First-principles data

PBEsol on HSE06 bands + SOC run on AlAs₂B (R3m), -1.5% equibiaxial strain in (0001) finished: one-third of the trace of the electron mobility tensor at 300 K = 374.3 cm²/Vs, average electron mobility in the strained plane at 300 K = 313.1 cm²/Vs, cross-plane electron mobility (normal to the strained plane, 300 K) = 496.7 cm²/Vs, one-third of the trace of the hole mobility tensor at 300 K = 689.0 cm²/Vs, μ_h (strain-plane average, 300 K) = 939.1 cm²/Vs, component of the hole mobility tensor normal to the strained plane at 300 K = 188.9 cm²/Vs